r²SCAN run on Sc5MnAl2C2 (space group I4/mmm) finished: net moment = 0.35 μB per atom
LDA run on 1T-TaS2 (space group P-3m1, trigonal), Br substitutional on S (Br_S), 1 in every 18 substituted (remark: doubtful: it includes the strain energy of another functional's geometry) finished: substitution energy = -0.35 eV
GGA-PBEsol run on NaSr2O6Cl (space group Fm-3m, cubic), neutral O-site vacancy (V_O), 40 atoms per supercell finished: mean outward shift of the defect site's first shell of neighbours = -0.095 Å, largest shift of a host atom = 0.132 Å
RPBE run on ordered Zr0.5Ti0.5Si (space group Pmc2_1, orthorhombic), (010) surface, 5.2-Å-thick slab finished: work function = 3.52 eV
GGA-PBE run on TaW3 (space group R-3m, rhombohedral), (0001) surface, 5.6-Å-thick slab finished: calculated band gap = 0.00 eV
GGA-PBE run on Ba2OTe (space group C2/m, monoclinic), neutral O-site vacancy (V_O), 36-atom supercell, +0.75% in-plane biaxial strain, (11-20)-oriented in the ordered crystal's frame finished: mean outward shift of the defect site's first shell of neighbours = 0.217 Å, largest shift of a host atom = 0.264 Å
PET-OMat-S+D3(BJ) (machine-learned potential) run on GeSn5N8 (space group Pm) finished: volume = 15.6 Å³ per atom
PBE+D3(BJ) run on ordered Mg0.5Cd0.5Ga2O4 (space group F-43m, cubic), neutral Ga-site vacancy (V_Ga), relative to the pure elements, supercell of 28 atoms (remark: doubtful: it includes the strain energy of another functional's geometry) finished: defect formation energy = 9.13 eV
PET-MAD-S 1.6 (machine-learned potential) run on ThSb2 (space group P4/nmm) finished: energy of formation = -0.94 eV per atom
LDA run on N-phase NaNbO3, (11-20) surface, 8.1-Å-thick slab finished: surface energy = 1.28 J/m²
RPBE run on CsCl-type SrCd, In substitutional on Cd (In_Cd), 12.5% In doping (remark: doubtful: the k-mesh, or the interpolation on it, may be too coarse) finished: density of states within about 0.4 eV of the Fermi level = 0.709 states/eV per atom
r²SCAN run on ordered W0.5Mo0.5Si2 (space group Cmmm, orthorhombic), (100) surface, 6.7-Å-thick slab finished: surface energy = 2.36 J/m²